Simulation summary

* CsCrAsPTe7 (space group P1): PW91 (remark: doubtful: it includes the strain energy of another functional's geometry) formation energy referenced to the C2 phases of CsCrP₂Te₇ and CsCrAs₂Te₇ 0.433 meV per atom